Crystal	Space group	System	Method	Remark	Effective mass of electrons [m₀]	expt.
C<sub>5</sub>H<sub>12</sub>Cl<sub>2</sub>N<sub>4</sub>OZn	P-1	at 6 GPa	optB88-vdW+U	-	2.14	-
Sc<sub>2</sub>VPO<sub>8</sub>	Amm2	-	r2SCAN	-	1.97	-
PbMg<sub>4</sub>S<sub>3</sub>Se<sub>2</sub>	Imm2	-	r²SCAN+rVV10	-	1.19	-
alpha-UCdO<sub>4</sub>	-	+3% biaxial strain in the (0001) plane	PBEsol	doubtful	3.98	-
AgNaIn<sub>2</sub>Te<sub>4</sub>	I-42m	-	PBEsol	doubtful: the gap is so narrow that the bands may be inverted	0.05	-
alpha-quartz GeO<sub>2</sub>	P3<sub>1</sub>21	-1% uniaxial strain along [0001]	HSE06	-	0.42	-
Ba<sub>2</sub>CaMoO<sub>6</sub>	C2/m	-	r2SCAN	doubtful	0.92	-
TlGaTe<sub>2</sub>	Ama2	on the lattice of CsGaTe2	mBJ	-	0.70	-
PbHgSe<sub>2</sub>	I-42d	-	r2SCAN	-	0.49	-
InAl3Se4	P63mc	-	PBEsol+D3(BJ)	-	0.43	-
AgInSe<sub>2</sub>	P4<sub>2</sub>/m	+1% uniaxial strain along [100]	HSE06	-	0.43	-
BaAl2O4	P6322	+2.4% biaxial strain in the (0001) plane, other dimensions held	mBJ	-	0.51	-
Sr2Sc2O5	P4/mmm	-	HSE06	-	0.75	-
SiP2O7	P63/m	-	revTPSS	-	0.53	-
C12H16CdN2O8	C2/m	-	r²SCAN+D3(BJ)-ATM	-	2.30	-
NaCaIrH6	P4/nmm	+1.6% biaxial strain in the (001) plane	LDA	-	0.53	-
LiCa<sub>2</sub>AgCl<sub>6</sub>	R3	+2% biaxial strain in the (0001) plane	HSE06	-	0.49	-
C6H14N4O4Te2	P-1	-	r²SCAN+D3(BJ)	doubtful	3.34	-
Ba<sub>2</sub>ZrSnO<sub>6</sub>	P4/mmm	-	SCAN	-	0.32	-
Mg<sub>2</sub>HgZnS<sub>4</sub>	P3m1	-	r2SCAN	-	0.22	-
Cu2TeI6	R-3	-	r²SCAN+D3(BJ)	doubtful	0.60	-
tetragonal KNbO<sub>3</sub>	-	+2% biaxial strain in the (110) plane, other dimensions held	r2SCAN	doubtful	0.45	-
K<sub>2</sub>InScI<sub>6</sub>	R3	-	PBEsol	-	0.90	-
brownmillerite-type Sr<sub>2</sub>In<sub>2</sub>O<sub>5</sub>	-	+0.8% biaxial strain in the (100) plane	PBEsol	-	0.29	-
In<sub>4</sub>AlP<sub>4</sub>Sb	Imm2	at 2 GPa	MGGAC	-	0.18	-
9R-ZnS	R3m	-	PBEsol	-	0.17	ZnS (phase not stated): electron mass 0.28 m_e (at Γ)
LaAu2InO4	C2/m	-	PBEsol	-	0.43	-
Mg<sub>2</sub>Cd<sub>2</sub>ZnS<sub>5</sub>	Imm2	-	r2SCAN	-	0.22	-
YGeNO<sub>2</sub>	I2<sub>1</sub>2<sub>1</sub>2<sub>1</sub>	on the lattice of YTiNO2	r2SCAN	-	0.38	-
MgCdHg<sub>2</sub>S<sub>4</sub>	Pmm2	-	PBEsol	-	0.09	-
Ge<sub>2</sub>Si<sub>3</sub>	Imma	+1% biaxial strain in the (010) plane	r2SCAN	doubtful	0.22	-
BaZrO<sub>3</sub>	I4/mcm	+4.5% shear strain between [100] and [001]	PBEsol	-	0.52	-